First-principles data

ordered Ge0.625Si0.375 (P3m1), gallium substituting for germanium (site 2 of 5), Ga doping level: 5% by GGA-PBEsol => a-axis lattice constant 3.929 Å, unit cell dimension c 12.94 Å, mean dopant–neighbour distance over the 4 closest atoms 2.402 Å, relative variation of the volume per atom -0.012 %
Ti2SrBaO6 (P4/mmm) by GGA-PBE => a-axis lattice constant 3.983 Å, unit cell dimension c 7.963 Å
ordered Cd0.5Hg0.5Te (P-4m2), bismuth substituting for mercury, substituted fraction x = 1/8 by GGA-PBE => a-axis lattice constant 4.754 Å, unit cell dimension c 6.621 Å, mean dopant–neighbour distance over the 4 closest atoms 3.067 Å, relative variation of the volume per atom 2.197 %
TaCu3Se4 (P-43m), sulfur substituting for selenium, substituted fraction x = 1/16 by GGA-PBEsol => a-axis lattice constant 5.584 Å, mean dopant–neighbour distance over the 4 closest atoms 2.310 Å, relative variation of the volume per atom -0.533 %
Si3As3N (P63/m) by r²SCAN => a-axis lattice constant 9.255 Å, unit cell dimension c 3.830 Å, theoretical density 3.776 g/cm^3, average nearest-neighbor distance 2.010 Å, shortest interatomic distance d_min 1.748 Å
GeSi2N4 (Pm), aluminum substituting for silicon (site 1 of 4), substituted fraction x = 1/8 by GGA-PBEsol => a-axis lattice constant 7.811 Å, lattice constant b 2.983 Å, unit cell dimension c 7.814 Å, mean dopant–neighbour distance over the 4 closest atoms 1.840 Å, relative variation of the volume per atom 1.631 %
rock salt HfC, titanium substituting for hafnium, substituted fraction x = 1/16 by GGA-PBE => a-axis lattice constant 4.631 Å, mean dopant–neighbour distance over the 6 closest atoms 2.280 Å, relative variation of the volume per atom -1.044 %
ordered Zr0.5Ti0.5As (P-6m2), phosphorus substituting for arsenic (next to 6 Zr), substituted fraction x = 1/16 by GGA-PBEsol => a-axis lattice constant 3.691 Å, unit cell dimension c 12.35 Å, mean dopant–neighbour distance over the 6 closest atoms 2.690 Å, relative variation of the volume per atom -0.520 %